DFT results

* BN (space group F4̄3m), Hᵢ migration, path: the lowest for long-range travel, charge +1: HSE06 (remark: not checked against measurements) migration energy barrier 0.31 eV, ΔV_m (> 0 if the migration barrier rises under compression) -1.6 Å3, lowest slope of migration energy vs. tensile biaxial strain in the (001) plane among hop orientations 44 meV/%, highest slope of migration energy vs. tensile biaxial strain in the (001) plane among hop orientations 100 meV/%, lowest (signed) strain coefficient of the migration energy among orientations, under uniaxial tension along [110] 22 meV/%, (∂E_m/∂ε)_max over orientations, uniaxial stress along [110], tension positive 67 meV/%
* SiHF₂* → SiHF* + F* on Mo(110): rev-vdW-DF2 (remark: not checked against measurements) reaction energy with each species adsorbed separately -0.12 eV
* clean Ru(0001) surface, reaction Hf(NO3)4 → Hf(NO3)4* (between the inhibitors) at a full inhibitor layer of acetylacetone (enol) (bound by Hacac → C5H7O2* + ½ H2; 2.5 per nm²), lateral cell area: 1.57 nm²: optB88-vdW//r2SCAN+rVV10 (remark: not checked against measurements; the adsorbed precursor is ionized, so this holds only at about one per cell; the inhibitors move aside, over an unknown barrier; the top may be a constrained point on the way into the layer) activation energy from the adsorbed state 0.81 eV
* fcc rhodium (100) surface with 4.3 chlorine atoms per square nanometer, deposited at random sites and annealed, 2 structures sampled and averaged, surface repeat unit of 116 Å²: r²SCAN average Rh-Cl bonding distance, added atoms to substrate atoms 2.51 Å
* reaction B2* → 2 B* on Ru/Si-terminated CsCl-type RuSi(110): rev-vdW-DF2 (remark: not checked against measurements) reaction energy with each species adsorbed separately 0.39 eV
* amorphous InGaZnO_x (In/Ga/Zn molar ratio 2/1/1), O atom (neighbours Ga at 1.92 Å (which has 5 O), In at 2.08 Å (6 O), In at 2.11 Å (6 O)), defect-free, melt-quenched sample 4, broadened by 1 eV, energy scale aligned to the experimental peak of ZnO: r2SCAN with a full core hole (remark: such values missed their lab check; a learned potential made the glass) O K-edge absorption onset at a cross section of 0.25 Mb 531.33 eV, normalized first moment of the O K-edge XAS spectrum over 528–548 eV 538.78 eV, O K-edge XANES peak energy (peak 1 of 3) 533.4 eV, energy position of oxygen K-edge XANES peak 2 of 3 538.6 eV, E_peak (O K-edge absorption, peak 3 of 3) 544.8 eV
* (2×1)-reconstructed Si(100) surface with each dimer atom capped by one H, surface Si atom (bonded to 3 Si, and to Si of the adsorbate; level with the adsorbate-free surface's top heavy atom) beside the adsorbed product of the step Si-H* + Si(nPr)Cl3 → Si-Si(nPr)Cl2* + HCl, areal coverage of 0.85 per square nanometer: PBEsol ΔSCF on r2SCAN+rVV10 geometries (remark: its lab check passed, but had no case like this; the product may have lower forms) silicon 2p3/2 ionisation energy referred to the adsorbate-free surface's vacuum level after calibration against a single measured line 104.12 eV, Si 2p3/2 binding energy shift relative to the substrate peak 0.13 eV
* an O vacancy near the interface of amorphous Al2O3 on amorphous InGa3Zn2O8, 4.2 Å into the amorphous Al2O3 from interface 1, at a site bonded to 4 Al: HSE06 (remark: one site in one model; one charge is only metastable; this method missed its lab check) (+1/0) charge transition level above the VBM of amorphous InGa₃Zn₂O₈ 3.26 eV, thermodynamic transition level (+1/0), energy below the conduction band minimum of amorphous InGa₃Zn₂O₈ -0.40 eV, (+1/0) charge transition level above the VBM of amorphous Al₂O₃ 2.93 eV, thermodynamic transition level (+1/0), energy below the conduction band minimum of amorphous Al₂O₃ 2.51 eV
* oxygen vacancy in TiN(001)/m-HfO₂(010)/TiN(001) stack (+7.5 O/nm²), in the m-HfO₂ dielectric, 10.0 Å from the terminating plane of the electrode at interface 1, first shell of 3 Hf, density per area 9.4×10¹³ cm⁻²: LAK (remark: one site in one model; not checked against measurements) E_f at the electrode's E_F (O₂ molecule reference) 6.25 eV, scavenging energy to move this site's O into the electrode (negative if favourable), on an inner site of the electrode's N, which is pushed towards the interface or into it 5.68 eV, E_scav(O), this site → pre-existing V_N in the electrode (negative = exothermic) 1.07 eV, energy cost of taking O from this site to the nearer interface (negative = energy gain) 4.00 eV
* R-stacked bilayer WS₂ sliding from the AbA BcB to the AbA CaC configuration, vertical pressure P_z = 8 GPa, site labels in bottom-up order, uppercase anions: r2SCAN+rVV10 (remark: this method missed its lab check) domain wall width w_shear (FK model) 2.28 nm
* beta-Si₃N₄, N interstitial, spin-polarized, total moment 0 μB at charge state +1 and 1 μB at charge state 0: DD-r2SCAN (remark: such values missed their lab check) Franck–Condon relaxation energy in charge state +1 after a vertical transition from charge state 0 1.08 eV, mean number of phonons emitted (Huang–Rhys factor) on relaxing in charge state +1 from the charge 0 geometry 13, ħΩ (charge +1, +1/0 configuration coordinate) 77 meV, Franck–Condon relaxation energy in charge state 0 after a vertical transition from charge state +1 1.17 eV, mean number of phonons emitted (Huang–Rhys factor) on relaxing in charge state 0 from the charge +1 geometry 13, ħΩ (charge 0, +1/0 configuration coordinate) 81 meV
* Si–C bond cleavage in the SiC or SiCO cluster model Si(OH)₃-CH₂SiH₃ by HF in aqueous solution, 1 M etchant, +3 explicit H2O, dissociative route: LC-ωPBE-D3(BJ)/SMD//B3LYP-D4 (remark: this method missed its lab check; the change with temperature is unreliable) log10 of the Eyring rate constant per bond (s⁻¹) at 80 °C and 1 M etchant -12.0
* clean Cu(100) surface, Mo atom (in ClMoO2; bonded to 2 O and Cl, and to Cu of the surface) of reacted MoO2Cl2 (split into ClMoO2 (on Cu) and Cl (on Cu)), areal coverage of 0.99 per square nanometer: r2SCAN ΔSCF on r2SCAN+rVV10 geometries (remark: not checked against measurements; other products may be lower; less sure for a transition metal in a compound) Mo 3d5/2 core-level shift (CLS) referenced to Mo with 2 O and 2 Cl neighbors in the free MoO₂Cl₂ molecule, with the adsorbate-free substrate's work function added -5.68 eV, initial-state effect on the Mo 3d5/2 XPS shift from Mo bound to 2 O and 2 Cl in the free MoO₂Cl₂ molecule, vacuum-referenced by adding the adsorbate-free surface's work function -1.58 eV, final-state (screening) part of the Mo 3d5/2 shift (relative to Mo bonded to 2 O and 2 Cl in gaseous MoO2Cl2, after adding the adsorbate-free surface's work function) -4.10 eV
* clean Re(0001) surface, etch step HBr(g) → Br (on 3 Re) + H (on 3 Re) (HBr breaking its H-Br bond), lateral cell area of 1.05 nm²: rev-vdW-DF2//r2SCAN+rVV10 (remark: not checked against measurements) product energy with respect to the separated reactants -2.58 eV
* an isolated pair of neutral V atoms, lowest electronic state found, spin-unrestricted: scalar-relativistic ωB97M-V (remark: unlike r2SCAN's) net number of unpaired electrons at 1.3 Å 0.00
* aqueous [Ga(H2PO2)(H2O)5]²⁺, octahedral, singlet, ligand bound by 1 O; ligand, in any protonation state: hypophosphite: ωB97M-V/SMD//B3LYP-D4 with 12 explicit outer waters combined IAO charge of all outer-sphere H2O molecules 0.68 e